Pca2_1 HfO2(001) ferroelectric capacitor with Si-terminated MoSi2(001) electrodes under short-circuit boundary conditions, 8 cation planes thick, tetragonal MoSi2 strained to fit the film, abrupt single-domain model, polarization counted from cubic fluorite, planes counted from the interface that the polarization points away from; r2SCAN+rVV10 (remark: not checked against measurements); g(EF) for cation layer 1: 0.073 per eV per cation; g(EF) for cation layer 2: 0.0025 per eV per cation; g(EF) for cation layer 3: 0.00018 per eV per cation; g(EF) for cation layer 4: 1.6e-05 per eV per cation; g(EF) for cation layer 5: 3.3e-05 per eV per cation; g(EF) for cation layer 6: 0.00037 per eV per cation
polar Pca2_1 Hf0.5Zr0.5O2(001) slab between the (110) faces of two molybdenum electrodes shorted together, 8 cation planes thick, ordered alloy, bcc Mo strained to fit the film, single domain, polarization counted from cubic fluorite, with Si in place of all the outermost cations at its top interface, polarized away from the top interface, planes counted from the interface that the polarization points away from; r2SCAN+rVV10 (remark: not checked against measurements); g(EF) for cation layer 1: 0.012 per eV per cation; g(EF) for cation layer 2: 0.0034 per eV per cation; g(EF) for cation layer 3: 0.00030 per eV per cation; g(EF) for cation layer 4: 1.8e-05 per eV per cation; g(EF) for cation layer 5: 4.5e-05 per eV per cation; g(EF) for cation layer 6: 0.00059 per eV per cation
a shorted capacitor of polar (Pca21) Hf0.5Zr0.5O2 (001) between Rh(110) electrodes, 8 cation planes thick, ordered alloy, fcc Rh strained to fit the film, abrupt single-domain model, polarization counted from cubic fluorite, polarized from bottom to top, with one O moved from the film's outermost layer into the electrode at the top interface, one per 79 Å², neutral cell, planes counted from the interface that the polarization points away from; r2SCAN+rVV10 (remark: not checked against measurements); g(EF) for cation layer 1: 0.047 per eV per cation; g(EF) for cation layer 2: 0.0043 per eV per cation; g(EF) for cation layer 3: 0.00023 per eV per cation; g(EF) for cation layer 4: 1.8e-05 per eV per cation; g(EF) for cation layer 5: 3.6e-05 per eV per cation; g(EF) for cation layer 6: 0.00047 per eV per cation
a shorted capacitor of polar (Pca21) Hf0.5Zr0.5O2 (001) between Ti-ended TiN(111) electrodes, 8 cation planes thick, ordered alloy, rock-salt TiN strained to fit the film, abrupt single-domain model, polarization counted from cubic fluorite, polarized from bottom to top, with one O vacancy between cation planes 1 and 2 from the bottom, on a site that is threefold in the bulk, one per 79 Å², neutral cell, planes counted from the interface that the polarization points away from; r2SCAN+rVV10 (remark: not checked against measurements; the film became distorted at an interface); g(EF) for cation layer 1: 0.25 per eV per cation; g(EF) for cation layer 2: 0.030 per eV per cation; g(EF) for cation layer 3: 0.0038 per eV per cation; g(EF) for cation layer 4: 0.00047 per eV per cation; g(EF) for cation layer 5: 0.0012 per eV per cation; g(EF) for cation layer 6: 0.015 per eV per cation